Calculated properties

[Ta(C₆H₅O)(OH)₄(H₂O)](aq), octahedral, singlet, ligand bound by 1 phenolic O; ligand, in any protonation state: phenolate
functional: B3LYP-D4/C-PCM with no outer waters
bond length from Ta to the ligand's phenolic O: 1.990 Å
minimum tantalum–oxygen bond length to an OH ligand: 1.927 Å
maximum Ta–O bond length to a hydroxide ligand: 1.967 Å
d(Ta–OH2): 2.320 Å